1. NaCl-type hafnium monocarbide, biaxially strained by +2% in the (001) plane, cell otherwise fixed: r2SCAN bulk resistivity at room temperature 16.0 μΩ·cm; vs observed: unstrained HfC (Fm-3m): resistivity = 39 μΩ cm (298 K)
2. AlB2-type hafnium diboride, external pressure of 2.5 GPa: r2SCAN bulk resistivity at room temperature 4.8 μΩ·cm; vs observed: HfB2 (P6/mmm) at ambient pressure: resistivity = 11 μΩ cm
3. Cu in Fm-3m, -1.6% biaxial strain in the (001) plane: PBEsol bulk resistivity at room temperature 1.6 μΩ·cm; vs observed: unstrained Cu (fcc, Fm-3m): resistivity = 1.7 μΩ cm (293 K)
4. ZrNbC₂ in No. 59, superlattice period 2 + 2: PBEsol bulk resistivity at room temperature 23.3 μΩ·cm; vs observed: Zr0.5Nb0.5C (alloy, Fm-3m): resistivity = 68 μΩ cm (before irradiation)